[r²SCAN on HSE06 geometries] rutile GeO2 in P42/mnm, Co on Ge's site, charge -2, spin 3/2, about D2h symmetry, nucleus: Ge with 6 O at 1.81 to 1.93 Å, 2.84 Å from the atom with the most spin, mean of 2 alike: ⁷³Ge NQCC (eQV_zz/h) = -29.8 MHz, spin-up minus spin-down electron count in the atom's Voronoi cell = -0.002 electrons
[DD-PBE0 on HSE06 geometries] AlN, germanium replacing aluminum adjacent to magnesium replacing aluminum, charge +1, spin 1/2, about Cs symmetry, nucleus: Ge with 4 N at 1.85 to 1.88 Å, part of the defect, 4.95 Å from the atom with the most spin: ⁷³Ge NQCC (eQV_zz/h) = 5.67 MHz, spin-up minus spin-down electron count in the atom's Voronoi cell = 0.001 electrons